Simulation summary

We ran r2SCAN on Ta₂Nb₇ [C2/m] and found that its elastic constant (C44) is 44.3 GPa, its elastic constant (C55) is 49.8 GPa, its elastic constant (C66) is 41.1 GPa, its elastic constant (C15) is -9.2 GPa, its elastic constant (C25) is 15.7 GPa and its elastic constant (C35) is -5.3 GPa.
When Li2MnPuSe4 [P2/m] is calculated with r2SCAN, the field gradient Vzz (Mn) is -0.70 ×10²¹ V/m², the field gradient's asymmetry (Mn) is 0.77, the quadrupole coupling size (Mn) is 5.58 MHz and the highest NQR line (Mn) is 1.53 MHz.
When Zn₃CoO₄ [Pmn2₁] is calculated with r2SCAN+U, the hole mass (along b) is 6.2 m_e, the hole mass (along a) is 8.1 m_e and the hole mass (along c) is 9.1 m_e.
We ran r2SCAN on Pt₂AuZn₅ [I4/mmm] and found that its interband ε2 (3 eV) is 7.5 and its interband ε2 (5 eV) is 5.9.